Calculated properties

formula; symmetry; theory; remark; enthalpy of mixing ΔH_mix from the P6̄m2 end members LiO and NaO [meV per atom]
NaLi2O3; R32; DFT (r2SCAN); doubtful: the cell and its end members may not have kept one structure; 110.9